Simulation summary

Crystal; Symmetry; Case; Theory; Strain normal to the (0001) plane [%]
InGa₂AlO₆; R3; (0001)-plane biaxial strain: +2.4%; PBEsol; -1.772
Si₃C₂; R3m; (0001)-plane biaxial strain: -1.5%; rev-vdW-DF2; 0.875
B2NP; R3m; -1.6% biaxial strain in the (0001) plane; LDA; 0.465
Cd₄S₂SeTe; R3m; (0001)-plane biaxial strain: +2%; PBEsol; -1.734
TaMoS₂Se₂; P-6m2; (0001)-plane biaxial strain: -1.5%; PBE+D3(BJ); 0.431
MgCdZnO₃; P3m1; (0001)-plane biaxial strain: -2%; PBEsol; 1.518
manganese diboride (MnB₂); P6/mmm; (0001)-plane biaxial strain: +3%; PBEsol; -2.102
boron monophosphide (BP); P-6m2; (0001)-plane biaxial strain: -2%; rev-vdW-DF2; -0.175
Mo₃C₂P; R32; (0001)-plane biaxial strain: +1%; PBE; -0.573
Mn₂NCl; P3m1; (0001)-plane biaxial strain: +1.2%; PBE; -0.512
K3Mo2Cl9; P63/mmc; +1.2% biaxial strain in the (0001) plane; PBE; -0.454
Sn5SiGe6; P31m; -1% biaxial strain in the (0001) plane; PBE; 0.454